Calculated properties

Q: What does RPBE ΔSCF on r²SCAN+rVV10 geometries give for a surface Ru atom (bonded to 9 Ru, and to O of the adsorbate; 0.1 Å above the adsorbate-free surface's top heavy atom) beside intact adsorbed HCOOH on bare Ru(0001) (coverage 0.99 per nm²) (remark: at best metastable, as a reacted form is lower)?
A: The core-level Ru 3d5/2 binding energy (from the Fermi level, calibrated to one measured line) is 279.85 eV and the core-level Ru 3d5/2 binding-energy shift (relative to the substrate's own line) is -0.15 eV.

Q: What does RPBE ΔSCF on r²SCAN+rVV10 geometries give for a surface Ru atom (bonded to 6 Al and 4 Ru, and to Cl of the adsorbate; 0.1 Å above the adsorbate-free surface's top heavy atom) beside reacted HCl (split into Cl (on Al and Ru) and H (on Ru)) on clean RuAl(110) (coverage 1.00 per nm²) (remark: its lab check passed, but had no case like this; its calibration, in a metal, may not carry over; other products may be lower)?
A: The core-level Ru 3d5/2 binding energy (from the Fermi level, calibrated to one measured line) is 278.70 eV.